DFT results

With our DFT code (r2SCAN), we obtain for 1700 °C-grown cubic BN (anion share 1) Be-doped to 10^19.4 cm⁻³ a log10 of the holes per cm³ of 18.84, an acceptor level of 0.174 eV and a supersaturation of -0.318 eV.
Calculations on ZnTe grown in a hydrogen ambient (10^0 bar, 1000 °C, anion share 0.3) with As at a doping level of 10^19.43 cm⁻³ and given a post-growth anneal at 700 °C with VASP (PBEsol) yield a log10 of the holes per cm³ of 19.44 and a supersaturation of -0.559 eV.
With HSE (33% exact exchange) defect energies in mass action, we obtain for GaAs grown in a hydrogen ambient (10^−1 bar, 600 °C, anion share 0.8) with Zn at a doping level of 10^19.3 cm⁻³ and given a post-growth anneal at 400 °C a log10 of the holes per cm³ of 19.30, a log10 of the compensating charge per cm³ of 16.64 and a supersaturation of -0.0517 eV.
Calculations on GaSb, doped with 10^20.3 cm⁻³ Cd, grown at 700 °C with anion share 0.8 with HSE (33% exact exchange) defect energies in mass action yield a log10 of the holes per cm³ of 20.29, a log10 of the solubility per cm³ of 20.06 and a supersaturation of 0.138 eV.
With VASP (PBEsol with hybrid band edges), we obtain for 4H-SiC grown at T = 1400 °C with anion share 0.9 and doped with Al to 10^17.7 cm^-3 a log10 of the holes per cm³ of 15.69, a log10 of the compensating charge per cm³ of 12.57 and a supersaturation of -0.809 eV.
Calculations on CuAlS2, doped with 10^19 cm⁻³ Mg, grown at 400 °C with anion share 0.4 and copper share 0.1 with VASP (PBEsol) yield a log10 of the holes per cm³ of 17.78, a log10 of the compensating charge per cm³ of 17.84 and a supersaturation of 0.157 eV.
Calculations on Si, doped with 10^19.4 cm⁻³ Al, grown at 1200 °C with 10^−3.5 bar of hydrogen with VASP (PBEsol with hybrid band edges) yield a log10 of the holes per cm³ of 19.40, a log10 of the solubility per cm³ of 19.59 and a supersaturation of -0.0844 eV.
Calculations on 4H-SiC, doped with 10^17 cm⁻³ Ga, grown at 1425 °C with anion share 0.8 with VASP (PBEsol) yield a log10 of the holes per cm³ of 16.73, a log10 of the solubility per cm³ of 18.43 and a supersaturation of -0.541 eV.
Calculations on MoS2, doped with 10^20.7 cm⁻³ Nb, grown at 1100 °C with anion share 0.86 with HSE06 defect energies with mass action yield a log10 of the holes per cm³ of 20.70, a log10 of the solubility per cm³ of 20.68 and a supersaturation of 0.0147 eV.
With VASP (PBEsol), we obtain for 10^18.1 cm⁻³ Be-doped GaAs from growth at 675 °C and anion share 0.8 a log10 of the holes per cm³ of 18.08, an acceptor level of 0.0202 eV and a supersaturation of -0.948 eV.
With HSE (25% exact exchange, 33% in cubic BN) defect energies in mass action, we obtain for 10^18.75 cm⁻³ Be-doped BAs from growth at 900 °C and anion share 0.1 a log10 of the holes per cm³ of 18.75, a log10 of the solubility per cm³ of 19.07 and a supersaturation of -0.149 eV.
With our DFT code (r2SCAN), we obtain for 10^18.75 cm⁻³ Li-doped SnS from growth at 400 °C and anion share 0.8 a log10 of the holes per cm³ of 19.65, an acceptor level of 0.00141 eV and a supersaturation of -0.342 eV.
With our DFT code (r2SCAN), we obtain for SnSe, doped with 10^18.25 cm⁻³ Na, grown at 700 °C with anion share 1 a log10 of the holes per cm³ of 20.40, a log10 of the compensating charge per cm³ of 15.57, a log10 of the solubility per cm³ of 20.67 and a supersaturation of -0.574 eV.
Calculations on 10^19.47 cm⁻³ Nb-doped WSe₂ from growth at 1100 °C and anion share 0.6 with HSE06 defect energies in mass action yield a log10 of the holes per cm³ of 18.62, a log10 of the solubility per cm³ of 21.03 and a supersaturation of -0.993 eV.
With VASP (PBEsol with hybrid band edges), we obtain for as-grown Ge:Ga (Ga concentration 10^19.1 cm⁻³, growth at 900 °C) a log10 of the holes per cm³ of 19.10 and a supersaturation of -0.878 eV.
Calculations on InP–GaP alloy (25% GaP) doped with Mg to 10^19.25 cm⁻³ and grown at 725 °C at anion share 1 with VASP (PBEsol with hybrid band edges) yield a log10 of the holes per cm³ of 17.77, an acceptor level of 0.0346 eV, a log10 of the compensating charge per cm³ of 18.83 and a supersaturation of 0.626 eV.
With our DFT code (r2SCAN), we obtain for GaSe–InSe alloy (50% InSe) doped with P to 10^17.55 cm⁻³ and grown at 650 °C at anion share 1 a log10 of the holes per cm³ of 16.91, a log10 of the compensating charge per cm³ of 13.48 and a supersaturation of 0.0726 eV.
With VASP (PBEsol with hybrid band edges), we obtain for 10^16.89 cm⁻³ Li-doped ZnSe from growth at 1000 °C and anion share 0.31 a log10 of the holes per cm³ of 15.60, a log10 of the compensating charge per cm³ of 16.57 and a supersaturation of -0.899 eV.
With HSE (33% exact exchange) defect energies in mass action, we obtain for AlSb grown in a hydrogen ambient (10^−1 bar, 500 °C, anion share 0.6) with Zn at a doping level of 10^18.2 cm⁻³ and given a post-growth anneal at 400 °C a log10 of the holes per cm³ of 18.08, a log10 of the compensating charge per cm³ of 12.51 and a supersaturation of -0.441 eV.
With VASP (PBEsol with hybrid band edges), we obtain for 10^15 cm⁻³ Ag-doped SnS from growth at 700 °C and anion share 1 a log10 of the holes per cm³ of 19.87, an acceptor level of 0.00140 eV, a log10 of the compensating charge per cm³ of 14.64 and a supersaturation of -0.957 eV.
With VASP (PBEsol with hybrid band edges), we obtain for GaSb–AlSb alloy (40% AlSb) doped with Zn to 10^19.1 cm⁻³, grown at 520 °C, anion share 0.5 and a hydrogen partial pressure of 10^−3 bar, with a post-growth anneal at 350 °C a log10 of the holes per cm³ of 19.10, a log10 of the compensating charge per cm³ of 14.63, a log10 of the solubility per cm³ of 19.79 and a supersaturation of -0.241 eV.
Calculations on 40% CuGaS₂-alloyed CuGaSe₂:Zn (N_Zn = 10^20.55 cm⁻³, T_growth = 950 °C, anion share = 1, Cu share = 1) with HSE (33% exact exchange) defect energies in mass action yield a log10 of the holes per cm³ of 19.84 and a supersaturation of -0.0555 eV.
Calculations on 10^17.25 cm⁻³ Be-doped GaP from growth at 1000 °C and anion share 0.35 with VASP (PBEsol) yield a log10 of the holes per cm³ of 17.22, a log10 of the solubility per cm³ of 20.57 and a supersaturation of -1.35 eV.
Calculations on ZnTe grown in a hydrogen ambient (10^0 bar, 900 °C, anion share 0.4) with P at a doping level of 10^17.05 cm⁻³ and given a post-growth anneal at 400 °C with our DFT code (r2SCAN) yield a log10 of the holes per cm³ of 18.13, an acceptor level of 0.0447 eV and a supersaturation of -1.17 eV.
With HSE06 defect energies with mass action, we obtain for 10^18.15 cm⁻³ Nb-doped WS₂ from growth at 575 °C and anion share 0.7 a log10 of the holes per cm³ of 17.16, a log10 of the solubility per cm³ of 20.30 and a supersaturation of -0.703 eV.
Calculations on BP–BAs alloy (40% BAs) doped with Be to 10^18.92 cm⁻³, grown at 900 °C, anion share 0.5 and a hydrogen partial pressure of 10^−3 bar, with a post-growth anneal at 575 °C with VASP (PBEsol with hybrid band edges) yield a log10 of the holes per cm³ of 18.77, a log10 of the compensating charge per cm³ of 13 and a supersaturation of 0.108 eV.
Calculations on Ge, doped with 10^19.75 cm⁻³ Al, grown at 900 °C with 10^−1.5 bar of hydrogen, annealed at 725 °C with VASP (PBEsol with hybrid band edges) yield a log10 of the holes per cm³ of 19.75, a log10 of the compensating charge per cm³ of 12.3, a log10 of the solubility per cm³ of 20.46 and a supersaturation of -0.425 eV.
With our DFT code (r2SCAN), we obtain for 10^18.24 cm⁻³ Zn-doped GaAs from growth at 420 °C and anion share 0.6 a log10 of the holes per cm³ of 18.22 and a supersaturation of -0.574 eV.
Calculations on aluminum-doped 4H-SiC with a doping concentration of 10^17.5 cm⁻³, annealed at 1200 °C after growth at 1800 °C, an anion share of 0.5 and a hydrogen pressure of 10^−1 bar with HSE06 defect energies with PBEsol corrections in mass action (remark: hydrogen from H2 or its compound with the anion, whichever gives it the lower chemical potential) yield a log10 of the holes per cm³ of 16.71, a log10 of the compensating charge per cm³ of 12.99, a log10 of the solubility per cm³ of 19.71 and a supersaturation of -1.54 eV.
With our DFT code (r2SCAN), we obtain for AlSb, doped with 10^18.1 cm⁻³ Be, grown at 600 °C with anion share 0.55 a log10 of the holes per cm³ of 18.02, an acceptor level of 0.0293 eV and a supersaturation of -0.448 eV.
Calculations on Ge with 5% Si, doped with 10^20.11 cm⁻³ Ga, grown at 550 °C with VASP (PBEsol) yield a log10 of the holes per cm³ of 20.11.
With our DFT code (r2SCAN), we obtain for Cd- and O-doped InSe (N_Cd = 10^17.55 cm⁻³, N_O = 10^19 cm⁻³, T_growth = 650 °C, anion share = 1) a log10 of the holes per cm³ of 17.41, a log10 of the compensating charge per cm³ of 14.86 and a supersaturation of 0.345 eV.